## diamond-cubic Ge in Fd-3m, interstitial H, at the measured lattice, charge 0, spin 1/2, about D3d symmetry, nucleus: Ge with 4 Ge at 2.45 Å, 6.95 Å from the atom with the most spin, mean of 6 alike
r²SCAN on HSE06 geometries results
remark: this charge is never the stable one; probably depends on the cell's size; the isotropic part lacks core polarization
⁷³Ge Fermi contact hyperfine interaction: -4.46 MHz
⁷³Ge anisotropic hf coupling A$_{aniso}$ (A∥ = A$_{iso}$ + 2A_aniso): -0.04 MHz